DFT results

r²SCAN+rVV10 gives RuO4 adsorbed on a full inhibitor layer of 2,2,6,6-tetramethyl-3,5-heptanedione (enol) (bound by Hthd + OH* → C11H19O2* + H2O; 1.4 per nm²) on amorphous SiO2 with 4.1 OH per nm² (1.45 nm² cell) (remark: one patch of a glass that a learned potential made; the reference layer relaxed to a lower form; the slab has a lower form) a shortest distance from the molecule's Ru to the surface's O of 3.04 Å, a height of the precursor's Ru above the undisturbed layer's top heavy atom of -1.9 Å and a net Bader charge of the adsorbed molecule of -0.09 e.
DFT (r2SCAN) predicts that a Zn atom (bonded to 4 O; 3.91 Å from the defect) at an O vacancy holding one H (charge -1; as H on metal; the missing O was bonded to 1 In, 1 Ga and 2 Zn; nearest metals Zn at 1.8 Å, In at 2.0 Å, Ga at 2.2 Å, Zn at 2.3 Å and In at 3.4 Å) in amorphous InGaZnO4 (cooled at 270 K/ps) (remark: not checked against measurements; a learned potential made the glass; it may ionize in a larger cell; metals trap two of the electrons, and in HSE06 such forms are almost never as stable as charge +1; includes a lasting rearrangement of the glass; without the cell's charged background, about 0.2 eV higher per unit of positive charge; with the core hole its sign may differ) has an initial-state Zn 1s binding-energy shift (relative to its element's mean in the defect-free film) of -0.24 eV and an initial-state Zn 1s binding-energy shift (relative to the same atom without the defect) of -0.26 eV.